DFT results

clean Si(100)-p(2×2) surface with asymmetric dimers, F atom (in F3S; bonded to S; F-S 1.75 Å; one of 2 alike) of reacted SF6 (split into F3S (on Si) and 3 × F (on Si)), coverage 0.85 per nm² | HSE06 ΔSCF on r2SCAN+rVV10 geometries (remark: not checked against measurements; other products may be lower) | F 1s BE shift (reference: F attached to S in SF₆ vapor) -5.72 eV
pseudomorphic Re on W(110) | rev-vdW-DF2 (remark: the same calculation in r2SCAN+rVV10 missed its lab check on wetting) | energy cost per film atom of growing monolayer 1 from strain-free bulk metal (negative when wetting is favoured) 0.04 eV | differential formation energy per atom of monolayer 2 (reference: unstrained bulk metal) 0.21 eV | differential formation energy per atom of monolayer 3 (reference: unstrained bulk metal) 0.22 eV | change in surface energy on adding the first monolayer, relative to the bulk metal 0.09 J m⁻² | −E_ads per atom for the first monolayer, relative to free atoms (positive = bound) 8.04 eV | energy of the substrate-capped first monolayer relative to the uncapped overlayer, per film atom 0.26 eV
amorphous InGaZnO4 with 6.9 OH per nm², surface O atom (bonded to 2 H and 2 Zn; donating an H bond to F, donating an H bond to O; 0.1 Å below the adsorbate-free surface's top heavy atom) beside intact adsorbed MoF6, coverage 0.86 per nm² | PBEsol ΔSCF on r2SCAN+rVV10 geometries (remark: its lab check passed, but had no case like this; one small patch, and a learned potential made the glass; the surface is metastable, as it has a lower form; at best metastable, as a reacted form is lower; a bond of the surface opens) | binding energy Eb of the oxygen 1s level with respect to the vacuum level of the surface without adsorbates (calibrated to one measured line) 538.30 eV | EB(O 1s) − EB(substrate O 1s) 3.65 eV
aqueous half-reaction [VO2(OH)2]⁻ + H2O + H⁺ + e⁻ ⇌ [VO(OH)3(H2O)]⁻ | ωB97M-V/SMD//B3LYP-D4 with no outer waters (remark: this method missed its lab check; the method's mean absolute error on like measurements is 0.49 V) | standard reduction potential vs. SHE 0.30 V